[SevenNet-0 (machine-learned potential)] CdInGaO4 in No. 8, neutral vacancy on the O sublattice (next to 1 Cd, 1 Ga and 2 In), 28-atom cell, from the pure elements: energy of formation = 2.97 eV
[DFT (PBEsol)] NiRhF6 in No. 149, neutral vacancy on the F sublattice, 24-atom cell, from the pure elements: energy of formation = 3.17 eV
[SCAN+rVV10] HfZr3N in No. 221, neutral vacancy on the Zr sublattice, 40-atom cell, from the pure elements (remark: doubtful: it includes the strain energy of another functional's geometry): energy of formation = 4.14 eV
[vdW-DF2] Sc6Sb2As3Te in No. 12, neutral Te antisite on the As site (site 1 of 2), 36-atom cell, from the pure elements (remark: doubtful: it includes the strain energy of another functional's geometry): energy of formation = 1.09 eV
[r2SCAN meta-GGA] Ti3Nb2Al2C3 in No. 160, neutral vacancy on the C sublattice (site 3 of 3), 40-atom cell, from the pure elements: energy of formation = 3.34 eV
[r2SCAN meta-GGA] Cs2BiF6 in No. 164, neutral F self-interstitial, 27-atom cell, from the pure elements (remark: doubtful: the cells may differ in a second way, such as a distortion that only some of them made, so their differences needn't come from the stated change): energy of formation = -1.74 eV
[MS0] Hf3Sn2S5Se5 in No. 156, neutral S antisite on the Sn site (site 2 of 2), 45-atom cell, from the pure elements (remark: doubtful: it includes the strain energy of another functional's geometry): energy of formation = 2.77 eV
[HSE06 hybrid DFT] CsKZn2As2 in No. 164, neutral Cu in an interstitial position, 24-atom cell, from the pure elements (remark: doubtful: it includes the strain energy of another functional's geometry): energy of formation = 1.96 eV
[HSE06 hybrid DFT] CaLa4Se5 in No. 87, neutral C in an interstitial position, 30-atom cell, from the pure elements (remark: doubtful: it includes the strain energy of another functional's geometry): energy of formation = 1.93 eV
[rev-vdW-DF2] Ca3MgPd8 in No. 8, neutral Mg antisite on the Pd site (site 3 of 4), 36-atom cell, from the pure elements (remark: doubtful: it includes the strain energy of another functional's geometry): energy of formation = -0.02 eV
[DFT (PBEsol)] cubic thallium manganese trichloride, neutral Li in an interstitial position, 30-atom cell, from the pure elements (remark: doubtful): energy of formation = -0.01 eV
[DFT-LDA] La6ZrO12 in No. 148, neutral vacancy on the O sublattice (next to 1 Zr), 38-atom cell, from the pure elements (remark: doubtful: it includes the strain energy of another functional's geometry): energy of formation = 0.15 eV
[HSE06 hybrid DFT] TiCo2NiSi5 in P3m1, neutral Ni vacancy, 36-atom cell, from the pure elements (remark: doubtful: it includes the strain energy of another functional's geometry): energy of formation = 2.87 eV
[SevenNet-l3i5+D3(BJ) (machine-learned potential)] La3NbO7 in No. 63, neutral vacancy on the Nb sublattice, 44-atom cell, from the pure elements: energy of formation = 16.08 eV
[DFT (PBEsol)] Zn2HfO4 in No. 74, neutral vacancy on the Hf sublattice, 28-atom cell, from the pure elements: energy of formation = 15.03 eV
[HSE06 hybrid DFT] La3Bi2Te in No. 71, neutral H in an interstitial position, 30-atom cell, from the pure elements (remark: doubtful: it includes the strain energy of another functional's geometry): energy of formation = 0.19 eV
[r2SCAN meta-GGA] Pb2SnS2Se in No. 1, neutral Sn self-interstitial, 36-atom cell, from the pure elements: energy of formation = 1.94 eV
[r2SCAN+rVV10] Au5Cu7 in No. 12, neutral vacancy on the Cu sublattice (site 4 of 4), 36-atom cell, Au-rich (remark: doubtful: it includes the strain energy of another functional's geometry): energy of formation = 0.86 eV
[r2SCAN+D3(BJ)] Ga5Al2As5Sb2 in No. 1, neutral As self-interstitial, 28-atom cell, from the pure elements (remark: doubtful: it includes the strain energy of another functional's geometry): energy of formation = 2.91 eV
[optB86b-vdW] Sb3Te2S in No. 164, neutral vacancy on the Te sublattice (site 1 of 2), 48-atom cell, from the pure elements (remark: doubtful: it includes the strain energy of another functional's geometry): energy of formation = 1.70 eV
[r2SCAN meta-GGA] YAlGe2O7 in C2, neutral Ge vacancy, 33-atom cell, from the pure elements: energy of formation = 11.10 eV
[SevenNet-l3i5 (machine-learned potential)] CaMnFeGe2 in I-4m2, neutral Ge-on-Fe antisite, 25-atom cell, from the pure elements: energy of formation = 0.70 eV
[OFR2] Nb2Co3Cu in R-3m, neutral Cu-on-Nb antisite, 24-atom cell, from the pure elements (remark: doubtful: it includes the strain energy of another functional's geometry): energy of formation = 0.48 eV
[r2SCAN meta-GGA] Ti2Ru3RhAl2 in No. 25, neutral vacancy on the Ru sublattice (next to 2 Al and 6 Ti), 32-atom cell, from the pure elements: energy of formation = 2.82 eV
[DFT (PBEsol)] Y5Pd2Ag in No. 69, neutral vacancy on the Y sublattice (3-fold site), 32-atom cell, from the pure elements: energy of formation = 1.93 eV
[BEEF-vdW] Y2Pt3ZnGa4 in No. 115, neutral vacancy on the Y sublattice, 30-atom cell, from the pure elements (remark: doubtful: it includes the strain energy of another functional's geometry): energy of formation = 3.52 eV
[r2SCAN+D3(BJ)] TiRuO3 in No. 148, neutral vacancy on the Ti sublattice, 40-atom cell, from the pure elements: energy of formation = 5.59 eV
[DFT-LDA] Ti2SiGe3 in C222, neutral Ge-on-Si antisite, 36-atom cell, from the pure elements (remark: doubtful: it includes the strain energy of another functional's geometry): energy of formation = 0.07 eV
[r2SCAN meta-GGA] V2IrCoSi2 in No. 6, neutral vacancy on the vanadium sublattice (site 4 of 8), 48-atom cell, from the pure elements: energy of formation = 3.03 eV
[DFT (PBEsol)] Ni8Ge in No. 139, neutral vacancy on the Ni sublattice (next to 2 Ge and 10 Ni), 27-atom cell, Ge-rich: energy of formation = 1.15 eV
[DFT (PBEsol)] TaNbCN in P63mc, neutral C vacancy, 32-atom cell, from the pure elements: energy of formation = 1.43 eV
[vdW-DF3-opt1] Nb4AlC2As in No. 187, neutral vacancy on the As sublattice, 32-atom cell, from the pure elements (remark: doubtful: it includes the strain energy of another functional's geometry): energy of formation = 2.41 eV